{"formula": "Pb2AsI", "sg": "R3m, no. 160", "case": "substitutional Sn on the As site (Sn(As)), 1 of 7 replaced", "xc": "AM05", "remark": "doubtful: it includes the strain energy of another functional's geometry", "energy of substitution [eV]": 0.73}